DFT results

Task: estimate the CHGNet 0.3.0 (machine-learned potential) result for ordered Mg0.5Cd0.5 in P3m1 ((0001)-plane biaxial strain: +4.5%).
Answer: energy relative to the unstrained cell 10.42 meV/atom and mean in-plane stress, positive in tension 1.568 GPa

Q: What does DFT (PBE) give for In3AlGa2P3As3 in P31m ((0001)-plane biaxial strain: -0.5%)?
A: The energy relative to the unstrained cell is 0.514 meV/atom and the mean in-plane stress, positive in tension is -0.656 GPa.

Task: estimate the PET-OMat-S (machine-learned potential) result for SnWO5 in Pm (+2.25% biaxial strain in the (010) plane).
Answer: energy relative to the unstrained cell 14.12 meV/atom and mean in-plane stress, positive in tension 6.487 GPa

Task: estimate the PET-OMat-S (machine-learned potential) result for ReRu in P3m1 ((0001)-plane biaxial strain: +3%).
Answer: energy relative to the unstrained cell 46.60 meV/atom and mean in-plane stress, positive in tension 16.19 GPa

Task: estimate the PET-OMat-S (machine-learned potential) result for MoN in P63/mmc ((10-10)-plane biaxial strain: +1.6%).
Answer: energy relative to the unstrained cell 11.30 meV/atom and mean in-plane stress, positive in tension 10.75 GPa

Task: estimate the DFT (PBEsol) result for NaYAsBr in P4/mmm (-1% biaxial strain in the (001) plane).
Answer: energy relative to the unstrained cell 2.608 meV/atom and mean in-plane stress, positive in tension -1.659 GPa

Task: estimate the SevenNet-0 (machine-learned potential) result for VPtNi in C2/c ((001)-plane biaxial strain: +2.4%).
Answer: energy relative to the unstrained cell 15.29 meV/atom and mean in-plane stress, positive in tension 7.494 GPa

Q: What does PET-OMAD-S (machine-learned potential) give for K2HfF6 in C2/c ((001) in-plane biaxial strain of +2%, no out-of-plane cell relaxation)?
A: The energy relative to the unstrained cell is 3.256 meV/atom and the mean in-plane stress, positive in tension is 1.740 GPa.

Task: estimate the DFT (PBEsol) result for Mg4PbSiO8 in F-43m (+1% biaxial strain in the (111) plane).
Answer: energy relative to the unstrained cell 1.669 meV/atom and mean in-plane stress, positive in tension 2.728 GPa

Q: What does DFT (PBE) give for SnGeSe2 in R-3m (+0.5% biaxial strain in the (0001) plane)?
A: The energy relative to the unstrained cell is 0.349 meV/atom and the mean in-plane stress, positive in tension is 0.437 GPa.

Q: What does PET-OMAD-S (machine-learned potential) give for WC-type MoP ((10-10) in-plane biaxial strain of -3%, no out-of-plane cell relaxation)?
A: The energy relative to the unstrained cell is 47.55 meV/atom and the mean in-plane stress, positive in tension is -19.41 GPa.

Q: What does PET-OMAD-S (machine-learned potential) give for ordered Hf0.5Zr0.5C in R-3m ((11-20)-plane biaxial strain: +2.4%)?
A: The energy relative to the unstrained cell is 20.59 meV/atom and the mean in-plane stress, positive in tension is 11.19 GPa.

Task: estimate the r2SCAN meta-GGA result for In3Al4P3As4 in R3m (+1.6% [0001] uniaxial strain, lateral dimensions fixed).
Answer: energy relative to the unstrained cell 2.730 meV/atom and uniaxial stress, positive in tension 2.249 GPa

Task: estimate the MACE-MPA-0 (machine-learned potential) result for Na3SbSeS3 in R3m ((0001)-plane biaxial strain: -0.75%).
Answer: energy relative to the unstrained cell 0.125 meV/atom and mean in-plane stress, positive in tension -0.102 GPa

Q: What does MACE-MPA-0 (machine-learned potential) give for AlVAs2Br2 in I-4m2 ((001) in-plane biaxial strain of +3%, no out-of-plane cell relaxation)?
A: The energy relative to the unstrained cell is 14.73 meV/atom and the mean in-plane stress, positive in tension is 3.140 GPa.

Task: estimate the PET-MAD-S 1.6 (machine-learned potential) result for W8SiCN6 in Fmm2 (-2% strain applied along the [100] axis).
Answer: energy relative to the unstrained cell 5.840 meV/atom and uniaxial stress, positive in tension -8.681 GPa

Task: estimate the DFT (PBE) result for Ga3NO3 in R-3m (+1% strain applied along the [11-20] axis).
Answer: energy relative to the unstrained cell 0.776 meV/atom and uniaxial stress, positive in tension 2.451 GPa

Task: estimate the MACE-MPA-0 (machine-learned potential) result for Pt4AgCuIn2 in P4/mmm (-1.5% strain applied along the [110] axis).
Answer: energy relative to the unstrained cell 1.966 meV/atom and uniaxial stress, positive in tension -2.636 GPa

Task: estimate the DFT (PBEsol) result for KMgP in P4/nmm ((110)-plane biaxial strain: -3%).
Answer: energy relative to the unstrained cell 11.56 meV/atom and mean in-plane stress, positive in tension -2.664 GPa

Q: What does DFT (PBEsol) give for Fe5Co3Ni2 in Cmmm ((001) in-plane biaxial strain of +2%, no out-of-plane cell relaxation) (remark: doubtful)?
A: The energy relative to the unstrained cell is 9.704 meV/atom.

Q: What does PET-OMat-S (machine-learned potential) give for Sc2InN3 in C2/m (-0.75% strain applied along the [001] axis)?
A: The energy relative to the unstrained cell is 0.612 meV/atom and the uniaxial stress, positive in tension is -2.196 GPa.

Q: What does PET-OMAD-S (machine-learned potential) give for GaVC2 in Cm ((001)-plane biaxial strain: +4.5%)?
A: The energy relative to the unstrained cell is 35.80 meV/atom and the mean in-plane stress, positive in tension is 10.45 GPa.

Q: What does MACE-MPA-0 (machine-learned potential) give for LaYNb2O8 in C2 (+3% biaxial strain in the (010) plane)?
A: The energy relative to the unstrained cell is 18.04 meV/atom and the mean in-plane stress, positive in tension is 6.678 GPa.

Q: What does CHGNet 0.3.0 (machine-learned potential) give for ordered ZrGe0.5Si0.5O4 in I-4 ((001) in-plane biaxial strain of -3%, no out-of-plane cell relaxation)?
A: The energy relative to the unstrained cell is 32.62 meV/atom and the mean in-plane stress, positive in tension is -17.85 GPa.